BEEF-vdW run on CuPd2 (I4/mmm) finished: computed bandgap energy = 0.00 eV